Calculations on the aqueous reaction of HF with Si(NH2)2F–NH2 (a molecular model of silicon nitride) to cleave the Si–N linkage (associative pathway, 3 additional explicit waters, etchant concentration 1 mol/L) with r²SCAN-D4/SMD//B3LYP-D4 (remark: this method missed its lab check; ωB97M-V's Si-N barriers are far below those from measured etch rates) yield an overall free-energy barrier ΔG‡ (25 °C, largest climb from the reactants or any earlier minimum) of 28.7 kJ mol⁻¹ and a log10 k (Eyring, per bond, k in s⁻¹, 25 °C, 1 M etchant) of 7.8.
Calculations on the aqueous cleavage of the Si-N bond of Si(OH)-NH at a corner of the cage Si4(NH)6, whose other corners bear H (a cluster model of silicon nitride) by H3PO4 (3 further explicit waters, etchant at 1 mol/L, an alternative to the lowest path found, direct path with no adduct) with r²SCAN-D4/SMD//B3LYP-D4 (remark: this method missed its lab check; ωB97M-V's Si-N barriers are far below those from measured etch rates) yield an overall free-energy barrier ΔG‡ (25 °C, largest climb from the reactants or any earlier minimum) of 29.2 kJ mol⁻¹.